{"formula": "TlIn4I2Br3", "sg": "Imm2", "xc": "r2SCAN meta-GGA", "enthalpy of formation [eV/atom]": -0.77}
{"formula": "W₅NbTa₄", "sg": "No. 123", "xc": "MS1", "enthalpy of formation [eV/atom]": -0.10}
{"formula": "CuCd2AlS4", "sg": "I-4", "xc": "HSE06 hybrid DFT", "enthalpy of formation [eV/atom]": -0.88}
{"formula": "PtVNb₆", "sg": "No. 200", "xc": "HSE06 hybrid DFT", "enthalpy of formation [eV/atom]": -0.26}
{"formula": "Sr₃OTe₂", "sg": "No. 164", "xc": "MS2", "remark": "doubtful: it includes the strain energy of another functional's geometry", "enthalpy of formation [eV/atom]": -1.90}
{"formula": "SrPt3Ga2", "sg": "P6/mmm", "xc": "optB88-vdW", "enthalpy of formation [eV/atom]": -0.88}
{"formula": "Ti₅Ge", "sg": "No. 65", "xc": "r2SCAN meta-GGA", "enthalpy of formation [eV/atom]": -0.28}
{"formula": "InPt₂Sc", "sg": "No. 63", "xc": "r2SCAN meta-GGA", "enthalpy of formation [eV/atom]": -1.01}
{"formula": "WTaB", "sg": "No. 63", "xc": "optB86b-vdW", "enthalpy of formation [eV/atom]": -0.55}
{"formula": "Zn₅RhCa", "sg": "No. 123", "xc": "SevenNet-l3i5 (machine-learned potential)", "enthalpy of formation [eV/atom]": -0.25}
{"formula": "Co₅As", "sg": "No. 65", "xc": "DFT (PBEsol)", "enthalpy of formation [eV/atom]": -0.03}
{"formula": "Ag₂Ir₄CdMg₅", "sg": "No. 139", "xc": "SevenNet-0 (machine-learned potential)", "enthalpy of formation [eV/atom]": -0.23}
{"formula": "CaBa₂SeO₆", "sg": "No. 225", "xc": "RPA@r2SCAN", "enthalpy of formation [eV/atom]": -2.44}
{"formula": "Cs₃FrCl₄", "sg": "No. 65", "xc": "HSE06 hybrid DFT", "enthalpy of formation [eV/atom]": -2.07}
{"formula": "Nb2CrMn", "sg": "Fm-3m", "xc": "PET-OMat-S (machine-learned potential)", "enthalpy of formation [eV/atom]": -0.04}
{"formula": "Si2STeSe2", "sg": "Cm", "xc": "PET-MAD-S 1.6+D3(BJ) (machine-learned potential)", "enthalpy of formation [eV/atom]": -0.45}
{"formula": "Mo₃WS₆Te₂", "sg": "No. 156", "xc": "MS0", "remark": "doubtful: it includes the strain energy of another functional's geometry", "enthalpy of formation [eV/atom]": -0.61}
{"formula": "V₂ScN₂", "sg": "No. 71", "xc": "DFT (PBEsol)", "enthalpy of formation [eV/atom]": -1.41}
{"formula": "Au3TaS3Te", "sg": "R3m", "xc": "rSCAN", "remark": "doubtful: it includes the strain energy of another functional's geometry", "enthalpy of formation [eV/atom]": -0.40}
{"formula": "AlScGe", "sg": "No. 63", "xc": "DFT (PBEsol)", "enthalpy of formation [eV/atom]": -0.65}
{"formula": "InCu₃C", "sg": "No. 221", "xc": "r2SCAN meta-GGA", "enthalpy of formation [eV/atom]": 0.40}
{"formula": "ZnCd₃Se₄", "sg": "No. 160", "xc": "DFT-LDA", "enthalpy of formation [eV/atom]": -0.55}
{"formula": "AuInSTe", "sg": "I212121", "xc": "DFT (PBEsol)", "enthalpy of formation [eV/atom]": -0.20}
{"formula": "CuIrV₂", "sg": "No. 123", "xc": "HSE06 hybrid DFT", "enthalpy of formation [eV/atom]": -0.16}